Calculated properties

With HSE06 hybrid DFT, we obtain for an O vacancy with added S near the interface of amorphous HfO2 on amorphous InGa3Zn2O8 (0.2 Å into the amorphous HfO2 from interface 1) (remark: one site in one model; the passivant doesn't stay bonded at the defect; this method missed its lab check) an isotropic S-33 hyperfine coupling constant of the atom with the largest spin density, charge state +5 of 19.5 MHz.